| compound | symmetry | case | theory | result |
|---|---|---|---|---|
| Heusler YCu2In | Fm-3m | - | DFT-r2SCAN | D(E) averaged from about 0.2 eV below to about 0.2 eV above E_F 0.330 states/eV per atom; average Fermi velocity 7.202 10⁵ m/s |
| SiTe3Y | - | neutral missing Y atom (VY) in a sheet, 40-atom host supercell | DFT-HSE06 | conduction band minimum below the vacuum level 5.8 eV |